Calculated properties

## LiPt (P6̄m2, No. 187), (112̄0) facet, 5.5 Å slab
PBE results
remark: doubtful
electronic density of states near the Fermi level (within about 0.2 eV): 0.331 states/eV per atom

## Zr₄C₃N (R3̄m, No. 166), (112̄0) facet, 8.3 Å slab
r²SCAN results
electronic density of states near the Fermi level (within about 0.2 eV): 0.263 states/eV per atom

## IrGe (Pnma, No. 62), (001) facet, 12.5 Å slab
WC results
remark: doubtful: the average over energy may be far from the value at the Fermi level itself, and can even change the other way
electronic density of states near the Fermi level (within about 0.2 eV): 0.408 states/eV per atom

## hcp zinc (P6₃/mmc, No. 194)
PBEsol results
electronic density of states near the Fermi level (within about 0.2 eV): 0.198 states/eV per atom
average electron speed at the Fermi level: 13.75 10⁵ m/s

## TiGeSi (C2/c, No. 15), (001) facet, 10.7 Å slab
LDA results
electronic density of states near the Fermi level (within about 0.2 eV): 0.633 states/eV per atom

## MnP-type palladium monosilicide
PBE results
electronic density of states near the Fermi level (within about 0.2 eV): 0.287 states/eV per atom

## CuFeCl4 (C2/m)
rev-vdW-DF2 results
electronic density of states near the Fermi level (within about 0.2 eV): 0.608 states/eV per atom
spin polarisation in the vicinity of the Fermi level: -94.60 %
max. atomic spin moment m_s: 3.663 μ_B

## TiTa₂Si₆ (C222, No. 21), (001) facet, 13.1 Å slab
PBEsol results
electronic density of states near the Fermi level (within about 0.2 eV): 0.582 states/eV per atom